Calculations on the etch step (*O)SiF3 + NH3(g) → *OH + SiF3(NH2)(g) (NH3 breaking the last Si-O back bond; once the site has reacted with 2 HF) on amorphous SiO2 surface with a coverage of 4.1 OH/nm² (reacting Si initially has nearest neighbors F at 1.56, 1.57 and 1.57 Å and O at 1.60 Å and loses its bond to the one at 1.60 Å, 1.45 nm² cell) with HSE06-D3(BJ)//r2SCAN+rVV10 with a ωB97M-V cluster correction (remark: r2SCAN+rVV10 missed its lab check on barriers; a higher saddle may lie on the way; one patch of a glass that a learned potential made; one site of one small amorphous model; the surface is metastable, as it has a lower form) yield an activation barrier (from the adsorbed state) of 1.77 eV, a transition-state energy (relative to the separated reactants) of 0.84 eV and a reverse barrier (from the adsorbed products) of 0.79 eV. Calculations on the etch step (*Si)2(*SiH)SiH + NH3(g) → (*Si)2SiH(NH2) + *SiH2 (NH3 breaking the Si-Si dimer bond) on dimer-reconstructed Si(100)-(2×1) surface with each dimer atom capped by one H (surface area of 1.18 nm² per cell) with ωB97M-V//r2SCAN+rVV10 with a CCSD(T) cluster correction (remark: r2SCAN+rVV10 missed its lab check on barriers) yield an activation barrier (from the adsorbed state) of 1.12 eV, a transition-state energy (relative to the separated reactants) of 0.88 eV, a reverse barrier of 1.27 eV and an overall barrier (largest rise from any state to a later one) of 1.12 eV.